Computed values

## LaRuCu (Imma)
r²SCAN results
lanthanum 5d occupation number per atom: 2.4
EF-referenced center of mass of the occupied La 5d partial DOS: -2.60 eV
lanthanum 4f occupation number per atom: 0.2
EF-referenced center of mass of the occupied La 4f partial DOS: -1.88 eV
ruthenium 4d occupation number per atom: 7.4
EF-referenced center of mass of the occupied Ru 4d partial DOS: -2.15 eV

## Ca2NiZn (P21/m)
r²SCAN results
ε″ (interband, 0.5 eV): 45
ε″ (interband, 0.75 eV): 35
ε″ (interband, 1 eV): 25
ε″ (interband, 1.25 eV): 17
ε″ (interband, 1.5 eV): 14
ε″ (interband, 2 eV): 14

## BaAlSi (Pnma)
r²SCAN results
electric field gradient Vzz at Ba: 3.29 ×10²¹ V/m²
asymmetry parameter of the electric field gradient at Ba: 0.36
magnitude of e²qQ/h at the Ba site: 18.8 MHz
Ba NQR frequency ν_NQR (highest line): 9.58 MHz
electric field gradient Vzz at Al: 1.22 ×10²¹ V/m²
asymmetry parameter of the electric field gradient at Al: 0.36

## CuPtPS2 (Cmc21)
r2SCAN with spin–orbit coupling results
valence-band spin splitting Δv: 0.00 meV
linear-in-k valence-band spin-splitting parameter: 0.14 eV Å
conduction-band spin splitting Δc: 82 meV